the aqueous cleavage of the Si-C bond of Si(OSiH3)3-CH3 (a cluster model of a low-k organosilicate) by water, 3 further explicit waters, in pure water, associative path
functional: LC-ωPBE-D3(BJ)/SMD//B3LYP-D4
remark: this method missed its lab check; a structure keeps a stray imaginary mode
ΔG(separated reactants → intermediate adduct) at 25 °C: 100.1 kJ mol⁻¹

the aqueous oxidation of the Si-Si bond of Si(SiH3)F2-SiH3 (a cluster model of silicon) by H2SO5, 3 further explicit waters, etchant at 1 mol/L, its parts already together, multistep oxidation
functional: LC-ωPBE-D3(BJ)/SMD//B3LYP-D4
remark: this method missed its lab check
ΔG(separated reactants → intermediate adduct) at 25 °C: 60.7 kJ mol⁻¹
ΔG(TS2) vs. separated reactants (Si–O formation, Si–Si and O–O scission, H transfer, 25 °C): 89.6 kJ mol⁻¹
ΔG of the product complex vs. separated reactants (25 °C): -522.6 kJ mol⁻¹

aqueous Si(SiH₃)₃–Br + H₃O⁺ acid hydrolysis reaction (Si–Br cleavage, cluster model of Si following a halogen etch), 3 additional explicit H₂O, etchant at 1 mol L⁻¹, associative reaction path
functional: PBE0-D3(BJ)/SMD//B3LYP-D4
remark: this method missed its lab check; probably too high, as the hydronium must stay beside the bond
ΔG(separated reactants → intermediate adduct) at 25 °C: 62.8 kJ mol⁻¹
ΔG of the product complex vs. separated reactants (25 °C): 57.0 kJ mol⁻¹

Si–C acid hydrolysis by H₃O⁺(aq) in SiC or SiCO modeled as a Si(OH)F₂-CH₂SiH₃ cluster, 3 additional explicit H₂O, etchant at 1 mol L⁻¹, associative reaction path
functional: PBE0-D3(BJ)/SMD//B3LYP-D4
remark: this method missed its lab check; a structure keeps a stray imaginary mode; probably too high, as the hydronium must stay beside the bond
ΔG(separated reactants → intermediate adduct) at 25 °C: 58.0 kJ mol⁻¹